Formula & Symmetry & Case & Theory & Remark & Formation enthalpy [eV/atom] \\
\hline
YScB$_{4}$ & Pmmm & superlattice with 1/1 periodicity & RPA@r2SCAN & - & -0.74 \\
Ta$_{4}$Rh & I4/m & - & SevenNet-l3i5 (machine-learned potential) & doubtful: it relaxed to a cell whose proportions differ from the given one's by over 8% & -0.22 \\
L21 MnRh$_{2}$Al & - & - & optB88-vdW & - & -0.68 \\
AuCu$_{2}$In & P4/mmm & - & PET-OMAD-S (machine-learned potential) & - & -0.05 \\
Hg$_{2}$B & P-3m1 & - & r2SCAN meta-GGA & - & 0.40 \\
AuPbAs & P3m1 & - & HSE06 hybrid DFT & - & -0.05 \\
LiLuZn & P-62m & - & r2SCAN+SOC & - & -0.17 \\
Sn2PtS3Te3 & P3m1 & - & rVV10 & - & -0.26 \\
RbCsHgTe & F-43m & - & r2SCAN+D3(BJ) & - & -0.92 \\
NaSnP & P6$_{3}$mc & - & r2SCAN+D3(BJ) & - & -0.41 \\
BaMgF4 & Cmcm & - & PET-MAD-S 1.6 (machine-learned potential) & - & -4.05 \\
NbZn & P4/mmm & - & HSE06 hybrid DFT & - & -0.09 \\
TiMo5Ir2 & P-4m2 & - & DFT (PBEsol) & - & -0.24 \\
Ni$_{2}$PdZn$_{3}$ & P4/mmm & - & DFT (PBEsol) & - & -0.35 \\
RhNi$_{2}$Mg$_{3}$ & P4/mmm & - & HSE06 hybrid DFT & - & -0.34 \\
Mn$_{2}$GaC MAX phase & - & - & HSE06 hybrid DFT & - & 0.14 \\